Simulation summary

DFT-HSE06 gives anticotunnite cesium sulfide a calculated min. direct gap of 3.30 eV and a bandgap calculated with spin–orbit coupling (SOC) of 3.26 eV.
DFT-HSE06 predicts that monoclinic Mg3FeCl8 (C2/m, no. 12) has a calculated min. direct gap of 3.90 eV.